HfZr4 (Immm) / DFT-r2SCAN / volume 22.9 Å³/atom
CaPbF6 (R-3) / TPSS / calculated smallest direct gap 2.775 eV